Si(001) surface with a 2×1 surface unit cell and Cl termination, reaction SiH4(g) + Cl* → SiH3* + HCl(g) (exchange with a surface group; the two bonds swap partners) at a surface Si atom, 2.36 nm² supercell by r²SCAN+rVV10 (remark: other bonds change too) => ZPE correction to the activation barrier, relative to the adsorbed state -0.05 eV, zero-point energy correction to the transition-state energy relative to the separated reactants -0.02 eV, ΔE_ZPE of the overall reaction, from separated reactants to separated products -0.01 eV